First-principles data

| Formula | Symmetry | Theory | Atomic volume [Å^3/atom] |
|---|---|---|---|
| CuGa2AsSe2 | I-4m2 | DFT (PBEsol) | 21.9 |